AsBiHg [P3m1] / r2SCAN+rVV10 / energy of formation: 0.1 eV/atom